Simulation summary

According to HSE, a near-interfacial As vacancy in the HfO2/GaAs(001) heterostructure (Ga-terminated substrate) (IF 1, upper cation-terminated (001) GaAs face against HfO2, depth 4.7 Å in GaAs, NN: 4 Ga) (remark: one site in one model; one charge is only metastable; this method missed its lab check) has a (+3/+2) charge transition level above the VBM of GaAs of -0.02 eV, an E_C − E_t (+3/+2, GaAs) of 1.27 eV, a +3/+2 CTL referenced to the VBM of amorphous HfO2 of 2.14 eV, a trap level (+3/+2) below E_C of a-HfO2 of 3.42 eV, a (+3/+1) charge transition level above the VBM of GaAs of -0.19 eV and an E_C − E_t (+3/+1, GaAs) of 1.44 eV.

At the HSE level, an arsenic dangling bond with two Ga neighbours and one Al neighbour plus an added F atom, near an Al2O3/GaAs(001) (As-terminated) interface (in the GaAs layer, 1.0 Å from its lower arsenic-terminated (001) boundary with Al2O3 (interface 2)) (remark: one site in one model; a lower structure may be missing; the passivant doesn't stay bonded at the defect; includes a wider rearrangement of the stack; the defect moves or rebonds away from this site; this method missed its lab check) shows a (-1/-2) charge transition level above the VBM of GaAs of 0.81 eV.